Computed values

Within DFT (r2SCAN), glassy iron-chromium-boron-carbon (66 at.% Fe, 8 at.% Cr, 17 at.% B and 9 at.% C) (remark: a learned potential made the glass) is found to have a density ρ of 7.149 g/cc, an average atomic coordination of 11.7, an avg. bond length of 2.443 Å and an energy of formation from the elements of 0.119 eV/atom.
amorphous Co43Fe34B23 was studied in DFT (r2SCAN) (remark: a learned potential made the glass), where its density ρ equals 7.813 g/cc, its average atomic coordination equals 12.1, its avg. bond length equals 2.421 Å and its energy of formation from the elements equals -0.00763 eV/atom.
Within r2SCAN+rVV10, Si-B-P-O glass (cation ratio Si:B:P = 50:35:15) (remark: a learned potential made the glass) is found to have a density ρ of 2.190 g/cc, an E-modulus of 46.1 GPa, a mean cationic coordination number ⟨CN⟩ of 3.70, an avg. bond length of 1.535 Å and an energy of formation from the elements of -2.70 eV/atom.
Within r2SCAN+rVV10, Ta-Bi-Ti-O glass (cation ratio Ta:Bi:Ti = 50:42:8) (remark: a learned potential made the glass) is found to have a density ρ of 8.071 g/cc, an E-modulus of 74.6 GPa, a mean cationic coordination number ⟨CN⟩ of 5.82, an avg. bond length of 2.132 Å and an energy of formation from the elements of -2.49 eV/atom.
Within r2SCAN+rVV10, arsenic-antimony-tellurium-selenium glass (43 at.% As, 20 at.% Sb, 30 at.% Te and 7 at.% Se) (remark: a learned potential made the glass) is found to have a density ρ of 5.503 g/cc, an E-modulus of 23.9 GPa, an average atomic coordination of 2.67, an avg. bond length of 2.664 Å and an energy of formation from the elements of 0.0601 eV/atom.
Within r2SCAN+rVV10, silicon-antimony-sulfur glass (14 at.% Si, 56 at.% Sb and 30 at.% S) (remark: a learned potential made the glass) is found to have a density ρ of 4.537 g/cc, an E-modulus of 25.1 GPa, an average atomic coordination of 2.90, an avg. bond length of 2.603 Å and an energy of formation from the elements of -0.172 eV/atom.
Within DFT (r2SCAN), amorphous Co40Fe40Y20 (remark: a learned potential made the glass) is found to have a density ρ of 6.911 g/cc, an average atomic coordination of 12.2, an avg. bond length of 2.764 Å and an energy of formation from the elements of 0.0377 eV/atom.
Zn-Ge-W-In-O glass (cation ratio Zn:Ge:W:In = 45:30:20:5) was studied in r2SCAN+rVV10 (remark: a learned potential made the glass), where its density ρ equals 5.530 g/cc, its E-modulus equals 66.8 GPa, its mean cationic coordination number ⟨CN⟩ equals 4.57, its avg. bond length equals 1.908 Å and its energy of formation from the elements equals -1.84 eV/atom.
Within a learned potential, gallium-germanium-sulfur glass (13 at.% Ga, 19 at.% Ge and 68 at.% S) is found to have a density ρ of 2.687 g/cc, an atomic number density ρ0 of 36.24 atoms/nm³ and an average coordination number Z of 2.701.
glassy cobalt-titanium-boron (75 at.% Co, 5 at.% Ti and 20 at.% B) was studied in DFT (r2SCAN) (remark: a learned potential made the glass), where its density ρ equals 8.116 g/cc, its average atomic coordination equals 12.2, its avg. bond length equals 2.417 Å and its energy of formation from the elements equals -0.0111 eV/atom.
Within DFT (r2SCAN), glassy nickel-yttrium-tungsten (72 at.% Ni, 18 at.% Y and 10 at.% W) (remark: a learned potential made the glass) is found to have a density ρ of 8.965 g/cc, an average atomic coordination of 11.7, an avg. bond length of 2.682 Å and an energy of formation from the elements of -0.0973 eV/atom.
amorphous Fe78B12Co10 was studied in DFT (r2SCAN) (remark: a learned potential made the glass), where its density ρ equals 7.580 g/cc, its average atomic coordination equals 12.4, its avg. bond length equals 2.516 Å and its energy of formation from the elements equals 0.0579 eV/atom.
Within r2SCAN+rVV10, Ti-W-Si-O glass (cation ratio Ti:W:Si = 67:24:9) (remark: a learned potential made the glass) is found to have a density ρ of 4.397 g/cc, an E-modulus of 77.3 GPa, a mean cationic coordination number ⟨CN⟩ of 5.22, an avg. bond length of 1.880 Å and an energy of formation from the elements of -2.93 eV/atom.
Within r2SCAN+rVV10, Si-Al-Zr-O glass (cation ratio Si:Al:Zr = 68:19:13) (remark: a learned potential made the glass) is found to have a density ρ of 2.690 g/cc, an E-modulus of 70.1 GPa, a mean cationic coordination number ⟨CN⟩ of 4.19, an avg. bond length of 1.718 Å and an energy of formation from the elements of -3.05 eV/atom.
Within r2SCAN+rVV10, germanium-silicon-tellurium-sulfur glass (18 at.% Ge, 6 at.% Si, 32 at.% Te and 44 at.% S) (remark: a learned potential made the glass) is found to have a density ρ of 3.773 g/cc, an E-modulus of 17.8 GPa, an average atomic coordination of 2.52, an avg. bond length of 2.379 Å and an energy of formation from the elements of -0.213 eV/atom.
Within r2SCAN+rVV10, K-doped SiO₂ glass (20 cation % K) (remark: a learned potential made the glass) is found to have a density ρ of 2.300 g/cc, an E-modulus of 56.1 GPa, a mean cationic coordination number ⟨CN⟩ of 4.63, an avg. bond length of 2.021 Å and an energy of formation from the elements of -2.91 eV/atom.
Within r2SCAN+rVV10, Si-B-P-O glass (cation ratio Si:B:P = 50:37:13) (remark: a learned potential made the glass) is found to have a density ρ of 2.164 g/cc, an E-modulus of 46.4 GPa, a mean cationic coordination number ⟨CN⟩ of 3.67, an avg. bond length of 1.532 Å and an energy of formation from the elements of -2.71 eV/atom.
Si₂₃.₈Al₁₁.₃Y₆.₇O₂₆.₂N₃₂.₁ glass was studied in r2SCAN+rVV10 (remark: a learned potential made the glass), where its density ρ equals 3.440 g/cc, its E-modulus equals 165 GPa, its mean cationic coordination number ⟨CN⟩ equals 4.49, its avg. bond length equals 1.903 Å and its energy of formation from the elements equals -2.09 eV/atom.
antimony-selenium glass (52 at.% Sb and 48 at.% Se) was studied in r2SCAN+rVV10 (remark: a learned potential made the glass), where its density ρ equals 5.467 g/cc, its E-modulus equals 22.9 GPa, its average atomic coordination equals 2.63, its avg. bond length equals 2.712 Å and its energy of formation from the elements equals -0.114 eV/atom.
tungsten-zirconium-boron-nitrogen glass (53 at.% W, 30 at.% Zr, 10 at.% B and 7 at.% N) was studied in DFT (r2SCAN) (remark: a learned potential made the glass), where its density ρ equals 12.73 g/cc, its average atomic coordination equals 11.8, its avg. bond length equals 2.875 Å and its energy of formation from the elements equals -0.00500 eV/atom.
Si-Na-K-O glass (cation ratio Si:Na:K = 50:35:15) was studied in r2SCAN+rVV10 (remark: a learned potential made the glass), where its density ρ equals 2.369 g/cc, its E-modulus equals 44.1 GPa, its mean cationic coordination number ⟨CN⟩ equals 4.67, its avg. bond length equals 2.152 Å and its energy of formation from the elements equals -2.69 eV/atom.
glassy Ti₇Cu₃ was studied in DFT (r2SCAN) (remark: a learned potential made the glass), where its density ρ equals 5.619 g/cc, its average atomic coordination equals 12.3, its avg. bond length equals 2.804 Å and its energy of formation from the elements equals 0.0472 eV/atom.
amorphous B45Si30Ca25 oxide was studied in r2SCAN+rVV10 (remark: a learned potential made the glass), where its density ρ equals 2.470 g/cc, its E-modulus equals 59.8 GPa, its mean cationic coordination number ⟨CN⟩ equals 4.18, its avg. bond length equals 1.841 Å and its energy of formation from the elements equals -2.89 eV/atom.
amorphous Ca68Zr20B7P5 was studied in DFT (r2SCAN) (remark: a learned potential made the glass), where its density ρ equals 2.281 g/cc, its average atomic coordination equals 11.9, its avg. bond length equals 3.612 Å and its energy of formation from the elements equals -0.0374 eV/atom.
amorphous Ti72Bi28 oxide was studied in r2SCAN+rVV10 (remark: a learned potential made the glass), where its density ρ equals 5.658 g/cc, its E-modulus equals 92.1 GPa, its mean cationic coordination number ⟨CN⟩ equals 5.80, its avg. bond length equals 2.071 Å and its energy of formation from the elements equals -2.83 eV/atom.
Within r2SCAN+rVV10, amorphous Ge25Te55Se20 (remark: a learned potential made the glass) is found to have a density ρ of 5.066 g/cc, an E-modulus of 18.3 GPa, an average atomic coordination of 2.57, an avg. bond length of 2.600 Å and an energy of formation from the elements of -0.00648 eV/atom.
glassy W₅Ir₄Pt was studied in DFT (r2SCAN) (remark: a learned potential made the glass), where its density ρ equals 19.94 g/cc, its average atomic coordination equals 12.0, its avg. bond length equals 2.802 Å and its energy of formation from the elements equals 0.0373 eV/atom.
Within r2SCAN+rVV10, Hf₃₀.₄Al₉.₆O₃₀N₃₀ glass (remark: a learned potential made the glass) is found to have a density ρ of 8.837 g/cc, an E-modulus of 173 GPa, a mean cationic coordination number ⟨CN⟩ of 5.54, an avg. bond length of 2.083 Å and an energy of formation from the elements of -2.58 eV/atom.
Hf-Ti-Lu-O glass (cation ratio Hf:Ti:Lu = 51:35:14) was studied in r2SCAN+rVV10 (remark: a learned potential made the glass), where its density ρ equals 7.785 g/cc, its E-modulus equals 152 GPa, its mean cationic coordination number ⟨CN⟩ equals 6.30, its avg. bond length equals 2.082 Å and its energy of formation from the elements equals -3.60 eV/atom.
Nb-Hf-La-O glass (cation ratio Nb:Hf:La = 50:25:25) was studied in r2SCAN+rVV10 (remark: a learned potential made the glass), where its density ρ equals 6.098 g/cc, its E-modulus equals 90.9 GPa, its mean cationic coordination number ⟨CN⟩ equals 6.31, its avg. bond length equals 2.169 Å and its energy of formation from the elements equals -3.31 eV/atom.
amorphous Si72Al20Y8 oxynitride with 20% N was studied in a learned potential, where its density ρ equals 2.767 g/cc, its atomic number density ρ0 equals 75.83 atoms/nm³ and its mean cationic coordination number equals 4.224.
Si₃₄.₆O₅₇.₅N₇.₈ glass was studied in r2SCAN+rVV10 (remark: a learned potential made the glass), where its density ρ equals 2.327 g/cc, its E-modulus equals 87.6 GPa, its mean cationic coordination number ⟨CN⟩ equals 3.98, its avg. bond length equals 1.637 Å and its energy of formation from the elements equals -2.68 eV/atom.